First-principles data

## Ba₆RhN₂ (barium rhodium nitride) [No. 12]
r2SCAN+rVV10 results
d ln M/d ln V: -1.71
bulk modulus (K): 15.5 GPa

## ZnPt2AuO6 [Cmmm]
r²SCAN results
O 2p orbital occupancy per atom: 4.9
band center ε_2p − EF of occupied O states: -5.70 eV

## Co₂Ni₃Pt₃ intermetallic [No. 47]
r²SCAN results
magnetization M: 0.99 Bohr magnetons per atom

## RbScPb intermetallic [No. 129]
r2SCAN shifted to the HSE06 gap results
no(589 nm): 3.72
refractive index along the c axis at 589 nm: 3.00

## RaLa₂H₈ (radium lanthanum hydride) [No. 71]
r²SCAN results
average Bader volume of Ra: 27.8 Å^3
average Bader volume of La: 21.0 Å^3
average Bader volume of H: 9.9 Å^3

## K₃Ba₂CeO₆ (potassium barium cerium oxide) [No. 12]
r²SCAN results
density of states at the Fermi level: 0.89 per eV per atom

## WFeIr2 [Pmmm]
r²SCAN results
C_abs/V of a small sphere in water (400–700 nm): 8.4 μm²/μm³
C_abs/V of a small sphere in water (700–1350 nm): 4.3 μm²/μm³

## YZnGa [Immm]
r²SCAN results
average Bader volume of Y: 16.4 Å^3
average Bader volume of Zn: 20.2 Å^3
average Bader volume of Ga: 23.6 Å^3

## Mg₃Si₂ (magnesium silicide) [No. 96]
HSE results
theoretical band-gap energy: 0.00 eV

## Cs₂Cu₂MnCl₆ (cesium copper manganese chloride) [No. 12]
r2SCAN+U+rVV10 results
average manganese spin moment with its induced spin polarisation included: 5 μB

## Ti₂AuAl intermetallic [No. 123]
r²SCAN results
shortest Ti–Al bond length: 2.84 angstrom
shortest Ti–Au bond length: 2.86 angstrom

## In3Ga2Bi4 [C2/m]
r2SCAN+rVV10 results
spectral width of the hyperbolic regime: 0.00 eV
avg. Im ε_inter for λ from 800 to 2500 nm: 72

## C₂₀H₂₈AuS₆ [No. 2]
r2SCAN+rVV10 results
volume per atom: 10.0 Å³ per atom

## Sc₆C₃S₂ [No. 12]
r²SCAN results
shear modulus G: 80.3 GPa
Young's modulus E: 194 GPa
negative ratio of transverse to axial strain: 0.21
ρ_calc: 3.43 g cm⁻³
bulk modulus (K): 109 GPa
universal anisotropy index A^U: 0.08

## LaPrI₆ (lanthanum praseodymium iodide) [No. 38]
r2SCAN+rVV10 shifted to the HSE06 gap results
static index of refraction (electronic only): 2.29
ε∞: 5.25
index of refraction at 589 nm: 2.42
double refraction at long wavelengths: 0.111
589 nm birefringence: 0.139
Abbe number: 13

## InO2H [Pnnm]
r2SCAN shifted to the HSE06 gap results
static index of refraction (electronic only): 1.91
ε∞: 3.64
index of refraction at 589 nm: 1.94
double refraction at long wavelengths: 0.024
589 nm birefringence: 0.029
Abbe number: 34

## MgFe₄Pt₅ intermetallic [No. 123]
r²SCAN results
volume per atom: 14.2 Å³ per atom

## CaRhAs₂ (calcium rhodium arsenide) [No. 62]
r²SCAN results
average Bader charge of Ca: 1.41 e
average Bader charge of Rh: -0.33 e
average Bader charge of As: -0.54 e

## ScPtZn [Cmcm]
r²SCAN results
shear modulus G: 53.3 GPa
Young's modulus E: 141 GPa
negative ratio of transverse to axial strain: 0.32
ρ_calc: 9.89 g cm⁻³
bulk modulus (K): 131 GPa
universal anisotropy index A^U: 0.27

## LaMg₂Al₉ intermetallic [No. 166]
r²SCAN results
E_f: -0.14 eV per atom

## CaAgIn₆ intermetallic [No. 123]
r²SCAN results
dNN(In–In): 2.74 angstrom
shortest Ag–In bond length: 2.87 angstrom
shortest Ca–In bond length: 3.65 angstrom

## FeIrP (iron iridium phosphide) [No. 216]
r²SCAN results
bare intraband plasma frequency ħω_p: 4.14 eV
lowest bulk plasmon energy: 22.37 eV
negative of the ratio of the real to the imaginary part of the permittivity at 633 nm: 0.15
solar absorptance of an opaque sample: 38 %
visible light transmittance of a 10 nm film: 19 %
avg. Im ε_inter for λ from 800 to 2500 nm: 47

## Ba₂CoF₆ (barium cobalt fluoride) [No. 64]
r2SCAN+U results
zz component of the Ba electric-field-gradient tensor in its principal axis system: 11.0 ×10²¹ V/m²
ηQ(Ba): 0.09
modulus of the barium nuclear quadrupole coupling e²Qq/h: 62.8 MHz
highest Ba NQR frequency: 31.4 MHz
zz component of the Co electric-field-gradient tensor in its principal axis system: 9.30 ×10²¹ V/m²
ηQ(Co): 0.89

## BaAu₂GeSe₂S₂ [No. 5]
HSE results
theoretical min. direct gap: 1.39 eV
theoretical band-gap energy (incl. SOC): 1.35 eV
theoretical smallest direct gap including spin–orbit coupling (SOC): 1.37 eV

## AuSnSe₂ (gold tin selenide) [No. 166]
r2SCAN+rVV10 results
C_abs/V of a small sphere in water (400–700 nm): 8.0 μm²/μm³
C_abs/V of a small sphere in water (700–1350 nm): 5.2 μm²/μm³

## La2Pd4ZnGa3 [P-4m2]
r²SCAN results
volume per atom: 19.6 Å³ per atom

## MgRh₂Si (magnesium rhodium silicide) [No. 123]
r²SCAN results
zz component of the Si electric-field-gradient tensor in its principal axis system: -1.88 ×10²¹ V/m²
ηQ(Si): 0.00

## Ti₂FeRu intermetallic [No. 225]
r²SCAN results
shear modulus G: 114 GPa
Young's modulus E: 290 GPa
negative ratio of transverse to axial strain: 0.28
ρ_calc: 7.71 g cm⁻³
bulk modulus (K): 216 GPa
universal anisotropy index A^U: 0.38

## RbCuHfSe3 [P21/m]
r2SCAN+rVV10 results
shortest Cu–Se bond length: 2.43 angstrom
shortest Hf–Se bond length: 2.59 angstrom
shortest Rb–Se bond length: 3.38 angstrom

## TaV₅Ga₆ intermetallic [No. 10]
r²SCAN results
zz component of the Ta electric-field-gradient tensor in its principal axis system: 14.9 ×10²¹ V/m²
ηQ(Ta): 0.22
modulus of the tantalum nuclear quadrupole coupling e²Qq/h: 1140 MHz
highest Ta NQR frequency: 243 MHz

## Zr3O [P6322]
r²SCAN results
bare intraband plasma frequency ħω_p: 2.44 eV
lowest of the three principal unscreened plasma energies: 1.86 eV
lowest bulk plasmon energy: 8.87 eV
solar absorptance of an opaque sample: 45 %
visible light transmittance of a 10 nm film: 20 %
spectral width of the hyperbolic regime: 0.00 eV

## ScCo₂RhB (scandium cobalt rhodium boride) [No. 123]
r²SCAN results
max. atomic-sphere spin moment ms: 1.13 μB
energy by which the best altermagnetic configuration is favored over the best non-altermagnetic one: -105 meV per magnetic atom